Calculated properties

| formula | system | method | remark | result |
|---|---|---|---|---|
| a-InGaZnO4 obtained at a quenching rate of 270 K ps⁻¹ | O atom (bonded to 1 In and 2 Ga at 1.82 to 2.04 Å), non-defective cell, melt-quench realization 8 | r2SCAN meta-GGA | such values missed their lab check; a learned potential made the glass | ¹⁷O quadrupole coupling C_Q (eQV_zz/h) 4.81 MHz; EFG asymmetry parameter η 0.47 |
| amorphous In-Ga-Zn oxide (In:Ga:Zn = 2:1:1) | O atom (of a hydroxyl; neighbours In at 2.13 Å (which has 5 O), In at 2.13 Å (6 O), In at 2.53 Å (3 O); H at 1.005 Å; 1.0 Å from the defect) at interstitial H (charge -1; as a hydroxyl; nearest metals In at 2.6 Å, In at 2.6 Å, Ga at 2.6 Å, In at 3.0 Å and In at 3.1 Å) | LAK on r²SCAN geometries | such values missed their lab check; a learned potential made the glass; it may ionize in a larger cell; metals trap two of the electrons, and in HSE06 such forms are almost never as stable as charge +1; includes a lasting rearrangement of the glass | ¹⁷O quadrupole coupling C_Q (eQV_zz/h) -4.23 MHz; EFG asymmetry parameter η 0.40 |
| a-InGaO (In:Ga = 1:1) | O atom (bonded to 3 In and 1 Ga at 1.93 to 2.57 Å), non-defective cell, melt-quench realization 2 | r²SCAN with semicore states | such values missed their lab check; a learned potential made the glass | ¹⁷O quadrupole coupling C_Q (eQV_zz/h) -2.77 MHz |
| amorphous InGaZnO_x (In/Ga/Zn molar ratio 4/1/1) | O atom (bonded to 3 In and 1 Ga at 2.00 to 2.21 Å), non-defective cell, melt-quench realization 3 | HSE06 on r²SCAN geometries | such values missed their lab check; a learned potential made the glass | ¹⁷O quadrupole coupling C_Q (eQV_zz/h) 2.67 MHz |
| amorphous InGaZnO_x (In/Ga/Zn molar ratio 1/3/6) | O atom (bonded to 2 In and 2 Zn at 2.01 to 2.23 Å), non-defective cell, melt-quench realization 1 | HSE06 on r²SCAN geometries | such values missed their lab check; a learned potential made the glass | ¹⁷O quadrupole coupling C_Q (eQV_zz/h) 3.44 MHz |
| a-InGaO (In:Ga = 1:2) | O atom (bonded to 2 Ga; 3.71 Å from the defect) at interstitial H (charge -1; as a hydroxyl; nearest metals In at 2.6 Å, In at 2.7 Å, Ga at 2.9 Å, Ga at 3.0 Å and Ga at 3.2 Å) | LAK on r²SCAN geometries | such values missed their lab check; a learned potential made the glass; metals trap two of the electrons, and in HSE06 such forms are almost never as stable as charge +1; includes a lasting rearrangement of the glass | ¹⁷O quadrupole coupling C_Q (eQV_zz/h) 5.13 MHz |
| amorphous In-Ga-Zn oxide (In:Ga:Zn = 4:2:3) | O atom (neighbours Ga at 1.94 Å (which has 5 O), Zn at 1.96 Å (4 O), In at 2.21 Å (6 O), In at 2.25 Å (5 O); 2.45 Å from the defect) at an O vacancy (charge 0; the missing O was bonded to 3 In and 1 Zn; nearest metals In at 1.9 Å, In at 2.2 Å, Zn at 2.3 Å, In at 2.3 Å and Zn at 3.2 Å) | r2SCAN meta-GGA | such values missed their lab check; a learned potential made the glass; it may ionize in a larger cell; the sign means little, as η is near 1 | ¹⁷O quadrupole coupling C_Q (eQV_zz/h) 2.60 MHz; EFG asymmetry parameter η 0.91 |
| amorphous InGaZnO_x (In/Ga/Zn molar ratio 3/1/2) | O atom (bonded to 2 In and 2 Zn at 1.94 to 2.27 Å), non-defective cell, melt-quench realization 5 | HSE06 on r²SCAN geometries | such values missed their lab check; a learned potential made the glass | ¹⁷O quadrupole coupling C_Q (eQV_zz/h) 0.85 MHz |
| amorphous Ga2O3 | O atom (bonded to 3 Ga; 3.76 Å from the defect) at interstitial H (charge -1; as H on metal; nearest metals Ga at 1.5 Å, Ga at 1.9 Å, Ga at 2.9 Å, Ga at 3.2 Å and Ga at 3.3 Å) | r2SCAN meta-GGA | such values missed their lab check; a learned potential made the glass; usually not the lowest form at this charge | ¹⁷O quadrupole coupling C_Q (eQV_zz/h) 6.30 MHz; EFG asymmetry parameter η 0.04 |
| amorphous InGaZnO_x (In/Ga/Zn molar ratio 1/1/2) | O atom (bonded to 1 In and 3 Zn; 3.92 Å from the defect) at interstitial H (charge -1; as a hydroxyl; nearest metals Zn at 2.4 Å, Zn at 2.5 Å, Zn at 2.6 Å, In at 2.8 Å and Zn at 3.1 Å) | LAK on r²SCAN geometries | such values missed their lab check; a learned potential made the glass; it may ionize in a larger cell; metals trap two of the electrons, and in HSE06 such forms are almost never as stable as charge +1; the sign means little, as η is near 1 | ¹⁷O quadrupole coupling C_Q (eQV_zz/h) -2.65 MHz |
| amorphous InGaZnO_x (In/Ga/Zn molar ratio 1/3/2) | O atom (bonded to 2 Ga and 2 Zn; 2.86 Å from the defect) at an O vacancy (charge 0; the missing O was bonded to 3 Ga; nearest metals Ga at 1.4 Å, Ga at 1.6 Å, Ga at 3.3 Å, Zn at 3.3 Å and Zn at 3.3 Å) | r2SCAN meta-GGA | such values missed their lab check; a learned potential made the glass | ¹⁷O quadrupole coupling C_Q (eQV_zz/h) 2.98 MHz; EFG asymmetry parameter η 0.55 |